Simulation summary

Q: What does MACE-MPA-0 (machine-learned potential) give for TaNbIr2 in P4/mmm ((001) plane strained biaxially by -0.8%)?
A: The atomic volume is 16 A^3/atom.

Task: estimate the DFT-LDA result for In3GaSe4 in P3m1.
Answer: calculated bandgap 0.2 eV

Q: What does r2SCAN+rVV10 give for rhenium(VI) chloride in R-3 (-2% uniaxial deformation along [0001])?
A: The net magnetization is 0.1 μB/atom.

Task: estimate the optB88-vdW result for Co2GaAl in P4/mmm ((100) plane strained biaxially by +1.6%).
Answer: atomic volume 12 A^3/atom

Task: estimate the MACE-MPA-0 (machine-learned potential) result for GaAl6As6P in R3m.
Answer: atomic volume 23 A^3/atom

Q: What does SevenNet-l3i5 (machine-learned potential) give for InGaAl2O6 in R3?
A: The atomic volume is 10 A^3/atom.

Q: What does GGA-PBE give for Si2CGe in R3m?
A: The density of electronic states g(E) within roughly 0.2 eV on either side of the Fermi level is 0.091 states/eV per atom.

Q: What does WC give for Au4NF in I-4m2?
A: The density of electronic states g(E) within roughly 0.2 eV on either side of the Fermi level is 0.355 states/eV per atom.